DFT results

coesite (SiO2) (space group C2/c), +2% biaxial strain in the (100) plane by PBEsol -> strong optical absorption onset E_onset at 10 μm⁻¹ 7.340 eV, spectral reflectance at 589 nm 6.030 %, optical constant n at 589 nm 1.651, absorption index k at 589 nm 0.000, optical constant n at 193 nm 1.902, absorption index k at 193 nm 0.005 [expt.: unstrained SiO2 (coesite, C2/c): refractive index 1.6 (at 589 nm)]